Simulation summary

berlinite-type BPO4, neutral O vacancy, O-rich chemical potential, lattice site 6c, frac. coords. [0.12, 0.72, 0.78] by r2SCAN → defect formation energy 5.07 eV
chalcopyrite ZnSnP2 [I-42d], neutral P vacancy, P-rich by r2SCAN → defect formation energy 1.92 eV
Lu3Ga5O12 garnet, neutral Ga vacancy, 24d (0.38, 0, 0.25), Ga-rich chemical potentials by r2SCAN → defect formation energy 8.87 eV
tetragonal LaAlSn [I4_1md], neutral La vacancy, lanthanum chemical potential at its upper limit by r2SCAN → defect formation energy 3.11 eV